Simulation summary

Crystal	Space group	Case	Theory	Result
V$_{2}$Cu$_{3}$	I4/mmm, #139	-	DFT (PBEsol)	formation energy 0.09 eV/atom
Rh$_{2}$B$_{3}$	P6$_{3}$/mmc, #194	-	r2SCAN meta-GGA	D(E) averaged from about 0.2 eV below to about 0.2 eV above E$_{F}$ 0.408 states/eV per atom
ordered Ta$_{0.5}$Nb$_{0.5}$C	Pmmn, #59	-	PET-OMAD-S (machine-learned potential)	formation energy -0.66 eV/atom
BaCaBeSb$_{2}$	Cmc2$_{1}$, #36	biaxially strained by +1.6% in the (100) plane, cell otherwise fixed	MGGAC	calculated minimum direct band gap 1.067 eV